Simulation summary

crystal & space group & case & theory & result \\
\hline
CoCu2In2 & P3m1, No. 156 & under 16 GPa & mBEEF & N(E) within ~0.2 eV of EF 0.375 states/eV per atom; spin polarisation near the Fermi level -29.30 %; largest single-site spin moment (m_max) 1.348 Bohr magnetons \\
AgAuSn4 & P4/mmm & - & GAM & N(E) within ~0.2 eV of EF 0.608 states/eV per atom \\
ZrCoZnIn & F-43m, No. 216 & - & r2SCAN-L & N(E) within ~0.2 eV of EF 0.391 states/eV per atom; Fermi velocity averaged over the Fermi surface 1.844 10⁵ m/s \\
MgPtPdAu & Pmmm & - & DFT (PBEsol) & N(E) within ~0.2 eV of EF 0.600 states/eV per atom; Fermi velocity averaged over the Fermi surface 4.757 10⁵ m/s; orientationally averaged unscreened plasma frequency 5.838 eV; bulk resistivity × MFP, directional mean 9.971 10⁻¹⁶ Ω m² \\